DFT results

Task: estimate the r2SCAN result for B1 Be2 F2 O3 Tl1 (space group R32, #155) (remark: signs depend on the cell's orientation).
Answer: second harmonic generation (SHG) coefficient d11 0.74 pm/V

Task: estimate the r2SCAN result for half-Heusler TiRhSb (space group F-43m) (remark: signs depend on the cell's orientation).
Answer: e14 component of the piezoelectric stress tensor -0.91 C/m2